Calculated properties

At the LDA level, VW₃ (Immm, orthorhombic) (remark: doubtful: it includes the strain energy of another functional's geometry) shows an E_f of -0.06 eV/atom. At the r²SCAN level, Ni₄AgCuAl₂ (R-3m, rhombohedral) (remark: doubtful: it includes the strain energy of another functional's geometry) shows an E_f of -0.26 eV/atom. At the LDA level, SiS₂ (silicon disulfide) (C2/m, monoclinic) shows an E_f of -0.63 eV/atom. Experimentally, SiS2 (Ibam) has a formation enthalpy of -250.6 kJ/mol (298 K). At the PBEsol level, KCoAu₃C₆N₆ (P312, trigonal) (remark: doubtful: the run may have ended in a false, metastable or unconverged electronic or spin state) shows an E_f of 0.24 eV/atom. At the r²SCAN level, ordered In₀.₅Ga₀.₅P₀.₇₅As₀.₂₅ (Pm, monoclinic) shows an E_f of -0.38 eV/atom. According to r²SCAN, Ti₂Co₃Al (Cmmm, orthorhombic) has an E_f of -0.52 eV/atom. According to LDA, Cd₃Hg₃S₂Te₄ (Pm, monoclinic) (remark: doubtful: it includes the strain energy of another functional's geometry) has an E_f of -0.23 eV/atom. At the SevenNet-l3i5 (machine-learned potential) level, ordered SnMoS₁.₅Se₂.₅ (P3m1, trigonal) (remark: doubtful: it includes the strain energy of another functional's geometry) shows an E_f of -0.33 eV/atom. According to PBEsol, Hf₄C₃N (Cmmm, orthorhombic) has an E_f of -1.32 eV/atom. According to SOGGA, CrSiO₃ (Pmma, orthorhombic) (remark: not the ground state; doubtful: it includes the strain energy of another functional's geometry) has an E_f of -2.13 eV/atom. According to r²SCAN+D3(BJ), C6H9N3S2 (P21) has an E_f of -0.10 eV/atom. At the r²SCAN level, BaGd₂S₃ (C2/m, monoclinic) shows an E_f of -2.31 eV/atom.